First-principles data

* Sc5NbRu8In2 [P2/m, no. 10]: DFT (PBEsol) minimum optical phonon frequency ω_min at the Γ point (imaginary modes negative) 96.61 cm⁻¹
* cesium niobate (CsNbO3) [P4mm, no. 99]: SevenNet-l3i5 (machine-learned potential) minimum optical phonon frequency ω_min at the Γ point (imaginary modes negative) 74.79 cm⁻¹
* NbSi2C3 [P3m1]: SevenNet-0 (machine-learned potential) minimum optical phonon frequency ω_min at the Γ point (imaginary modes negative) 52.82 cm⁻¹
* silver hexachlororhenate (Ag2ReCl6) [Fm-3m, no. 225]: MACE-MPA-0 (machine-learned potential) minimum optical phonon frequency ω_min at the Γ point (imaginary modes negative) -113.7 cm⁻¹
* TaNb4 [C2/m]: DFT (PBEsol) minimum optical phonon frequency ω_min at the Γ point (imaginary modes negative) 80.61 cm⁻¹
* C4H3Cl2NS [P21/c, no. 14], pressurized to 3 GPa: PET-OMAD-S+D3(BJ) (machine-learned potential) minimum optical phonon frequency ω_min at the Γ point (imaginary modes negative) 31.27 cm⁻¹
* Mn2HfTeO8 [Cmmm, no. 65]: MACE-MPA-0 (machine-learned potential) (remark: doubtful: it relaxed to a cell whose proportions differ from the given one's by over 8%) minimum optical phonon frequency ω_min at the Γ point (imaginary modes negative) 80.49 cm⁻¹
* NdBiSbO4Br [I4/mmm, no. 139]: MACE-MPA-0 (machine-learned potential) minimum optical phonon frequency ω_min at the Γ point (imaginary modes negative) 53.37 cm⁻¹